According to LDA, rutile TiO2 ((100) film at +2% biaxial strain, space group Pnn2) (remark: not checked against measurements) has a strain energy relative to the stress-free cell of 25.4 meV per formula unit and a mean in-plane stress (positive if tensile) of 6.6 GPa.

According to r²SCAN + T-matrix and Boltzmann transport, Sn replacing In (SnIn) in zinc-blende InP (space group F4̄3m, no. 216) (charge +1, defect conc. 1E20 cm-3, w/o free-carrier scattering) (remark: this method missed its lab check on dopants that give free carriers; the defect's scattering is probably a little low) has a lattice thermal conductivity at 200 K of 83.8 W/(m K), a lattice thermal conductivity at 400 K of 37.0 W/(m K) and a lattice thermal conductivity at 600 K of 21.7 W/(m K).

According to optB88-vdW//r²SCAN+rVV10, the reaction C2H5O* + H2O → EtOH + OH* at a full inhibitor layer of ethanol (bound by EtOH + OH* → C2H5O* + H2O; 5.4 per nm²) on amorphous Al2O3 with 7.2 OH per nm² (1.11 nm² cell) (remark: r2SCAN+rVV10 missed its lab check on layers' densities and losses; one patch of a glass that a learned potential made; the reference surface relaxed to a lower form; the slab has a lower form) has an activation barrier (from the adsorbed state) of 0.86 eV, a transition-state energy (relative to the separated reactants) of 0.03 eV, a reaction energy (from the separated reactants to the adsorbed products) of -0.12 eV, a reaction energy (from the separated reactants to the separated products) of 0.25 eV and a desorption energy of the gaseous product of 0.37 eV.

At the rev-vdW-DF2 level, the CH₃NH* → CH₃N* + H* step on the Si-terminated RhSi(011) slab (MnP prototype, axes b < a < c) shows a N-H distance in the transition state (breaking bond) of 1.61 Å, a magnitude of the transition state's imaginary frequency (rigid slab) of 944 cm-1, a net Bader charge on the adsorbate in the transition state of -0.87 e and a zero-point correction to the forward barrier of -0.22 eV.